Simulation summary

CaZnCo2Al8 (Cmmm) was studied in DFT (PBE), where its density of states within about 0.4 eV of the Fermi level equals 0.292 states/eV per atom.
Within DFT (PBEsol), Li3Ni3AgO8 (R-3m) (at 15 GPa) is found to have a density of states within about 0.4 eV of the Fermi level of 0.524 states/eV per atom, a spin polarisation near the Fermi level of 51.08 % and a largest spin moment on one atom of 0.573 μB.